DFT results

According to r2SCAN on r2SCAN+rVV10 geometries, a surface Rh atom (bonded to H and 9 Rh, and to Si of the adsorbate; 0.1 Å above the adsorbate-free surface's top heavy atom; one of 3 alike) beside the adsorbed product of the step SiH3* → SiH2* + H* (earlier: SiH4 dissociates at its bond to H) on bare Rh(111) (coverage 1.01 per nm²) (remark: two H had left the Si atom beforehand, which the equation doesn't show; the product may have lower forms) has a Bader charge of Rh (ground state) of -0.30 e and a Bader charge of Rh (with the core hole, counting its charge) of -0.34 e.